DFT results

CaMg$_2$Bi$_2$ (P$\bar{3}$m1, No. 164) was studied in QSGW, where its minimum direct band gap (QSGW) equals 1.62 eV.

Within QSGW, LiZnSb (F-43m) is found to have a minimum direct band gap (QSGW) of 1.92 eV.

Within QSGW, MgBe$_2$As$_2$ (P$\bar{3}$m1, No. 164) is found to have a minimum direct band gap (QSGW) of 3.65 eV.

Ba$_2$NI (P$\bar{3}$m1, No. 164) was studied in QSGW, where its minimum direct band gap (QSGW) equals 3.20 eV.

K$_2$LiVO$_4$ (I$\bar{4}$, No. 82) was studied in QSGW, where its minimum direct band gap (QSGW) equals 8.08 eV.